RPBE+D3 run on Al6 As1 P3 Sb2 (C2, no. 5) (remark: doubtful: it includes the strain energy of another functional's geometry) finished: mixing energy relative to Al2PSb and Al2PAs in the P-4m2 structure = 4.765 meV atom⁻¹